Simulation summary

1. slab model of the orthorhombic Pca21 Hf0.5Zr0.5O2 (111) surface (free-standing, 6 cation layers), polar axis c, Hf and Zr in alternate planes, with 1 × (OH⁻ added on the positive face and H⁺ added on the negative face), doped with 2 N for O and 1 O vacancy per 45 Å² cell, dopants in the outermost cation layer at the polarization's positive face: r2SCAN+rVV10 (remark: not checked against measurements; includes a lasting rearrangement of the host; sensitive to the arrangement of H; the k-mesh can miss a band edge) ionization potential (IP) on the positive-polarization side 6.05 eV, IP (P⁻ surface) 5.70 eV, EA (positive polar face) 2.23 eV, electron affinity (EA) on the face with negative polarisation charge 1.88 eV, calculated bandgap energy (counting any surface states) 3.82 eV
2. Cl-substituted 2H-MoS2 (P63/mmc, 2.08% of S replaced, N_Cl = 7.7×10²⁰ cm⁻³), 3D bulk layered phase, charge-neutral ordered dopants, undoped r2SCAN+rVV10 cell, dopant site with only a mirror plane (m), no spin-orbit: TASK on r2SCAN+rVV10 geometries (remark: not checked against measurements; another form is close in energy, and other methods may prefer it) energy of the conduction valley at K relative to the valley between Γ and K (undoped host) -0.072 eV, change on doping in the energy of the conduction valley at K relative to the valley between Γ and K 0.006 eV
3. MgZnO2 (Pmc21), P on O's site, an ordered alloy, on the 2a site with 2 Mg + 2 Zn neighbours at a mean 1.98 Å: DFT-r2SCAN (remark: this charge state isn't settled) minimum P–O interatomic distance in charge state +1 1.81 Å, displacement of P from the lattice site in charge state +1 0.53 Å
4. hydrogenated amorphous silicon, with 10% H (modelled as H12Si108), reaction Si-H + CH3OH → Si-OCH3 + H2 of one molecule with one Si-H bond, at one 1.5 Å bond picked for a low transition state, with the attacked Si bonded to H at 1.50, Si at 2.32, Si at 2.36 and Si at 2.37 Å, and the leaving H to 1 Si, at the transition state: r2SCAN+rVV10 (remark: a learned potential made the glass) q_Bader(attacked Si) 0.87 e, Bader charge on the leaving H atom -0.48 e, Bader effective charge of the O atom originating from the molecule -1.29 e, Bader charge on the transferred H atom 0.45 e
5. Ta2O5 glass, reaction Ta-O + CH3OH → Ta-OCH3 + H-O of one molecule with one Ta-O bond, 3-bond average, typical sites: rev-vdW-DF2 on r2SCAN+rVV10 geometries (remark: the same calculation in r2SCAN+rVV10 missed its lab check on reaction energies; a learned potential made the glass; the search is unsure in glasses with a metal; at some sites the attacked bond doesn't fully break; at some sites it includes a lasting rearrangement of the glass) ΔE_r with respect to the isolated gas molecule and the empty glass host (exothermic if < 0) 1.33 eV
6. hexagonal lanthanum(III) oxide, zirconium–germanium complex (Zr_La–Ge_La), charge -2, atom: Zr with 5 O at 2.02 to 2.18 Å, part of the defect: DFT-r2SCAN net Bader charge on Zr in the ground state 2.53 e
7. amorphous indium-gallium oxide (2:1 In:Ga), In atom (bonded to 5 O; 3.89 Å from the defect) at an O vacancy (charge +2; the missing O was bonded to 2 In and 1 Ga; nearest metals Ga at 2.0 Å, In at 2.2 Å, In at 2.6 Å, In at 3.0 Å and Ga at 3.4 Å): HSE06 on r2SCAN geometries (remark: such values missed their lab check, which had only other elements; a learned potential made the glass) C_Q(¹¹⁵In) -154 MHz
8. As substituting for Ga near the interface of HfO2 on GaAs(110), 7.1 Å toward the GaAs interior from interface 2, at the lower (110) face of GaAs against HfO2, 4 As neighbour shell: DFT-HSE06 (remark: one site in one model) total spin magnetisation in charge state 0 0.00 μ_B, shortest bond distance from the As atom, to a neighboring As, charge state 0 2.565 Å, Q(As) from IAO analysis, charge state 0 0.17 e